{"compound": "PuGe3", "space_group": "Pm-3m", "method": "PBEsol", "remark": "not the ground state", "average DOS within approximately ±0.4 eV of the Fermi level [states/eV per atom]": 1.473, "spin polarisation of the electronic states near the Fermi level [%]": 59.88, "maximum site-projected spin moment [μB]": 4.562}
{"compound": "Hf5Si3", "space_group": "P6_3/mcm, #193", "system": "Hf-site Rh (15-fold site), substituted fraction x = 1/20", "method": "r2SCAN+SOC", "remark": "doubtful: it includes the strain energy of another functional's geometry", "substitution energy [eV]": 1.19}
{"compound": "rock-salt InSe", "space_group": "Fm-3m", "system": "(001) surface, 14.5 Å film", "method": "HSE06", "calculated band-gap energy [eV]": 0.00, "measured": "bulk InSe (phase not stated): band gap 1.25 eV"}
{"compound": "SnGa3Ag12", "space_group": "P4/mmm, #123", "method": "HSE06", "remark": "doubtful: the k-mesh, or the interpolation on it, may be too coarse", "average DOS within approximately ±0.4 eV of the Fermi level [states/eV per atom]": 0.302}
{"compound": "(001)-oriented Ag6Au2Mn surface", "space_group": "C2/m, #12", "system": "slab thickness = 12.1 Å", "method": "PBEsol", "remark": "doubtful", "spin polarisation of the electronic states near the Fermi level [%]": -15.68}
{"compound": "In3Hg2Li3S8", "space_group": "P-4, #81", "method": "PBEsol", "mean atomic volume [A^3/atom]": 23.1}
{"compound": "(11-20)-oriented SnAuNiSb surface", "space_group": "P3m1, #156", "system": "slab thickness = 10.3 Å", "method": "r²SCAN", "work function Φ [eV]": 4.63}
{"compound": "ordered Sn0.25Si0.25Ge0.5", "space_group": "Imm2, #44", "method": "PBEsol", "E_f [eV/atom]": 0.08}